{"formula": "F on O's site in amorphous In-Ga-Zn oxide (In:Ga:Zn = 5:1:3)", "case": "charge +1, as a fluoride ion, with F bonded to Zn at 2.14 Å, In at 2.23 Å, In at 2.33 Å", "xc": "DFT (r2SCAN)", "remark": "a learned potential made the glass", "highest harmonic wavenumber of the defect's atoms, with the host held [cm-1]": 334, "Bader charge of that F [e]": -0.80}
{"formula": "F on O's site in amorphous In-Ga-Zn oxide (In:Ga:Zn = 5:1:6)", "case": "charge +1, as a fluoride ion, with F bonded to In at 2.17 Å, In at 2.28 Å, In at 2.38 Å", "xc": "DFT (r2SCAN)", "remark": "a learned potential made the glass", "highest harmonic wavenumber of the defect's atoms, with the host held [cm-1]": 388, "Bader charge of that F [e]": -0.81}
{"formula": "interstitial F in amorphous InGaZnO4 (cooled at 3 K/ps)", "case": "charge -1, as a fluoride ion, with F bonded to Zn at 1.89 Å, Ga at 2.10 Å", "xc": "DFT (r2SCAN)", "remark": "a learned potential made the glass; a lower form exists", "highest harmonic wavenumber of the defect's atoms, with the host held [cm-1]": 441, "Bader charge of that F [e]": -0.80}